Computed values

According to HSE06, TbFeO3 (R3c) has a HSE06 mean altermagnetic band splitting of 0.035 eV. At the a test of r2SCAN's magnetic order (no splitting calculated) level, gadolinium aluminate perovskite (remark: not an altermagnet) shows a HSE06 mean altermagnetic band splitting of 0.000 eV. At the a test of r2SCAN's magnetic order (no splitting calculated) level, SrGeRuO5 (C2/c, no. 15) shows a HSE06 mean altermagnetic band splitting of 0.000 eV. At the a test of r2SCAN+U's magnetic order (no splitting calculated) level, Mn2TiO6 (P4_2/mnm, no. 136) (remark: not an altermagnet) shows a HSE06 mean altermagnetic band splitting of 0.000 eV. At the a test of r2SCAN's magnetic order (no splitting calculated) level, ZrRuO4 (P2_12_12, no. 18) (remark: not an altermagnet) shows a HSE06 mean altermagnetic band splitting of 0.000 eV. According to HSE06, Ba4MnFeTa2O12 (P4_2/mmc, no. 131) has a HSE06 mean altermagnetic band splitting of 0.195 eV. According to HSE06, alpha-Fe2O3 (R-3c) has a HSE06 mean altermagnetic band splitting of 0.089 eV. At the a test of r2SCAN+U's magnetic order (no splitting calculated) level, BaCu2O3 (I41/amd) (remark: not an altermagnet) shows a HSE06 mean altermagnetic band splitting of 0.000 eV.